Calculated properties

- rhombohedral LaY2ScIn4 in R-3m: PET-OMAD-S (machine-learned potential) G_Hill 13.12 GPa, aggregate Young's modulus Y (VRH) 36.62 GPa, elastic stiffness coefficient c11 99.49 GPa, elastic stiffness coefficient c12 46.17 GPa, elastic stiffness coefficient c13 32.87 GPa, elastic stiffness coefficient c33 106.3 GPa
- tetragonal Hf2CrSi2 in P4/mbm, neutral Hf-site vacancy (VHf), 30-atom cell: r2SCAN density of states within about 0.4 eV of the Fermi energy 0.597 states/eV per atom, spin polarization around the Fermi energy -10.26 %, total magnetic moment per cell 12.12 Bohr magnetons, max. atomic spin moment m_s 2.760 Bohr magnetons